Computed values

rev-vdW-DF2 gives an ordered monolayer of the thiol C11H25NS (R-SH → RS* + ½ H2, R = 11-aminoundecyl) on pristine (111) facet of Ir (surface density 4.49 molecules per nm², 2 in each cell) a number of gauche bonds in the tails of 0 per cell, a mean number of bonds to the surface of 2.5 per molecule and a mean bond length from the molecule's S to the surface's Ir of 2.47 Å. rev-vdW-DF2 predicts that an ordered monolayer of the thiol C12H26S (R-SH → RS* + ½ H2, R = dodecyl) on clean (100) facet of ZrN (surface density 4.77 molecules per nm², 1 in each cell) has a number of gauche bonds in the tails of 0 per cell, a mean number of bonds to the surface of 2 per molecule and a mean bond length from the molecule's S to the surface's Zr of 2.73 Å. rev-vdW-DF2 predicts that an ordered monolayer of the amine C8H19N (R-NH2 → RNH2*, R = octyl) on bare GaN(10-10) (2.43 molecules per nm², 2 per cell) (remark: protons moved, so the layer isn't quite the equation's product) has a number of gauche bonds in the tails of 0 per cell, a mean number of bonds to the surface of 1 per molecule and a mean bond length from the molecule's N to the surface's Ga of 1.92 Å. rev-vdW-DF2 gives an ordered monolayer of the thiol C11H22S (R-SH → RS* + H*, R = undec-10-enyl, H* on a surface anion) on bare TiO2(110) in the rutile structure (surface density 3.49 molecules per nm², 2 in each cell) (remark: sensitive to the slab's thickness; protons moved, so the layer isn't quite the equation's product) a number of gauche bonds in the tails of 0 per cell, a mean number of bonds to the surface of 1 per molecule and a mean bond length from the molecule's S to the surface's Ti of 2.58 Å. rev-vdW-DF2 predicts that an ordered monolayer of the amine C12H27N (R-NH2 → RNH2*, R = dodecyl) on clean (10-10) facet of AlN (surface density 3.24 molecules per nm², 1 in each cell) (remark: protons moved, so the layer isn't quite the equation's product) has a number of gauche bonds in the tails of 0 per cell, a mean number of bonds to the surface of 1 per molecule and a bond length from the molecule's N to the surface's Al of 1.84 Å. rev-vdW-DF2 predicts that an ordered monolayer of the carboxylic acid C13H23F3O2 (R-COOH → RCOO* + ½ H2, R = 12,12,12-trifluorododecyl) on bare Co(0001) (3.81 molecules per nm², 1 per cell) has a number of gauche bonds in the tails of 0 per cell, a mean number of bonds to the surface of 2 per molecule and a mean bond length from the molecule's O to the surface's Co of 1.97 Å.